Formula; System; Functional; Remark; Reaction energy for dissociation at 0 K [eV]
gas-phase dissociation Zr(NHMe)4⁻ → Zr(NHMe)3⁻ + NHMe; -; ωB97M-V//ωB97X-D3(BJ); "not checked against measurements; more diffuse functions might bind the anion more; the ion is at best metastable"; 3.28
the gas-phase dissociation SnF4(thf)⁺ (in loosely held pieces) → SnF3(thf) + F⁺; thf: tetrahydrofuran; ωB97M-V//ωB97X-D3(BJ); not checked against measurements; 12.18
the gas-phase dissociation Ru(allyl)2⁻ → Ru(allyl)⁻ + allyl; -; ωB97M-V//ωB97X-D3(BJ); "not checked against measurements; a ground state's spin is unsure; spin-contaminated; lacks the spin-orbit correction"; 3.89
fragmentation pathway [IrOCl₃]⁺ → IrOCl₂ + [Cl]⁺ (gas phase); -; ωB97M-V//ωB97X-D3(BJ); not checked against measurements; 4.87
fragmentation pathway [MoOCl(OH)]⁺ → MoCl(OH) + [O]⁺ (gas phase); -; ωB97M-V//ωB97X-D3(BJ); not checked against measurements; 11.65
gas-phase dissociation SiH2Et⁻ → SiH2 + C2H5⁻; -; ωB97M-V//ωB97X-D3(BJ); not checked against measurements; 3.99
the gas-phase dissociation TiMeF2⁻ → TiMeF⁻ + F; -; ωB97M-V//ωB97X-D3(BJ); "not checked against measurements; a ground state's spin is unsure"; 6.53
the gas-phase dissociation CF3Br⁻ → CF3 + Br⁻; -; ωB97M-V//ωB97X-D3(BJ); not checked against measurements; 0.54
the gas-phase dissociation AlMeBr2⁺ → AlMeBr⁺ + Br; -; ωB97M-V//ωB97X-D3(BJ); not checked against measurements; 1.10
the gas-phase dissociation Te(OH)(OEt)⁺ → Te(OH) + OEt⁺ (rearranged); -; ωB97M-V//ωB97X-D3(BJ); not checked against measurements; 0.54
gas-phase dissociation TiCl3(OiPr)⁺ → TiCl3 + OiPr⁺ (rearranged); -; ωB97M-V//ωB97X-D3(BJ); "not checked against measurements; the ion is at best metastable"; -0.67
reaction C₂H₅F⁺(g) → CH₂F(g) + CH₃⁺(g); parent molecule: fluoroethane; ωB97M-V//ωB97X-D3(BJ); not checked against measurements; 2.35